DFT results

With r2SCAN, we obtain for hexagonal Ba4Ga5SnSr [P-6m2, #187] a per-atom electron population of the occupied Ba(5p) states of 5.9, a barycentre of the filled part of the Ba 5p band referenced to the Fermi energy of -14.19 eV, a per-atom electron population of the occupied Ga(4s) states of 1.2, a barycentre of the filled part of the Ga 4s band referenced to the Fermi energy of -5.88 eV, a per-atom electron population of the occupied Ga(4p) states of 2.6 and a barycentre of the filled part of the Ga 4p band referenced to the Fermi energy of -2.38 eV.